Computed values

crystal & case & theory & remark & lower limit of log10 of the uptake rate on H-terminated Si over that on SiOCH (250 °C) & lower limit of log10 of the uptake rate on H-terminated Si over that on SiOCH (350 °C) & upper limit of log10 of the uptake rate on H-terminated Si over that on SiOCH (250 °C) & upper limit of log10 of the uptake rate on H-terminated Si over that on SiOCH (350 °C) \\
\hline
Si(100)-(2×1), with one H on each dimer atom versus methylated amorphous SiO2 (a model of SiOCH), with 2.8 Si-CH3 and 1.4 OH per nm² & initial uptake of tricarbonyl(2,3-dimethylbutadiene)ruthenium with no inhibitor, precursor partial pressure 10 Pa & transition-state theory on r²SCAN+rVV10 (no better than guessing on published processes) & this method missed its lab check on sticking probabilities; first steps on ideal surfaces, not a film's selectivity; one patch of a glass that a learned potential made; the limits are for a further step that takes 1 s or no time; the slab may have a lower form; this approach missed its lab check on selectivity; uptake on SiOCH may be too low & -3.8 & -2.8 & -2.2 & -0.2 \\